Compound & Symmetry & System & Theory & Result \\
\hline
WReS2Se2 & P3m1 & - & SCAN & N(E) within ~0.2 eV of E_F 0.448 states/eV per atom \\
HfZrN2O & Cm & +4.5% (010) biaxial strain, out-of-plane dimension fixed & DFT-PBEsol & computed E_gap 1.7 eV \\
Ge4SSe3 & Pm & - & rev-vdW-DF2 & cell parameter a 4.371 Å; b-axis length 3.840 Å; c-axis lattice parameter 10.88 Å; theoretical density 5.087 g/cc; avg. NN distance r_NN 2.543 Å; β angle of the conventional unit cell 90.35 ° \\
KNaLi2Se2 & P4mm & -2% equibiaxial strain in (001) & DFT-PBE & lowest optical phonon frequency at Γ (imaginary shown as negative) 81.65 cm⁻¹; one-third of the trace of the high-frequency dielectric tensor 4.290; long-wavelength refractive index n_∞ averaged over polarisation directions 2.071; signed birefringence (n_ε − n_ω) -0.029 \\